First-principles data

Ge4Sn2SiC in Pm by DFT-r2SCAN => volume 22.0 Å³/atom